DFT results

crystal  symmetry  theory  electron effective mass [m_e]
TlScSnCl6  P312  r2SCAN+rVV10  7.30
Cs$_{2}$O$_{4}$PaRb  P2/m  r2SCAN  0.64
Rb2MoI2Br4  C2/m  r2SCAN+U+rVV10  1.70
Fe$_{3}$Mn$_{3}$O$_{16}$Te$_{2}$  P1  r2SCAN+U  2.50
CrSb2F12  P-1  r2SCAN+U+rVV10  0.82
AgCoF$_{5}$  C2/c  r2SCAN+U  4.30
Cl$_{4}$FeH  P2$_{1}$/m  r2SCAN+U+rVV10  34.00
LiYbW2O8  P2/c  r2SCAN  42.00
CaClSi  R$\bar{3}$m  r2SCAN+rVV10  0.30
GeSnSr$_{2}$Te$_{4}$  P2/m  r2SCAN+rVV10  0.29
AsBaO$_{6}$Ta  P312  r2SCAN  0.70
MnP2S6  C2  r2SCAN+rVV10  3.50
Br$_{3}$PSr$_{3}$  I4$_{1}$32  r2SCAN+rVV10  0.63
C$_{7}$H$_{12}$O$_{6}$  P2$_{1}$  r2SCAN+rVV10  8.30
CaFe$_{2}$O$_{8}$P$_{2}$  C2/c  r2SCAN+U  10.00
Ba4Mn3O10  Cmce  r2SCAN+U  18.00
NpO$_{6}$PuRb$_{2}$  Fm$\bar{3}$m  r2SCAN  3.80
BiMgGaS4  Imma  r2SCAN  0.24
Ag(C$_{6}$H$_{6}$N$_{4}$)(PF$_{6}$)  P$\bar{1}$  r2SCAN+rVV10  2.00
C$_{25}$H$_{28}$N$_{2}$O$_{12}$S$_{2}$  P1  r2SCAN+rVV10  17.00
CCl$_{18}$Cs$_{2}$Zr$_{7}$  R$\bar{3}$  r2SCAN+rVV10  22.00
Br8 Ga2 Li1 Rb1  R-3  r2SCAN+rVV10  0.53
n-decane (C$_{10}$H$_{22}$)  -  r2SCAN+rVV10  2.70
BaFeAsF  P4/nmm  r2SCAN  0.92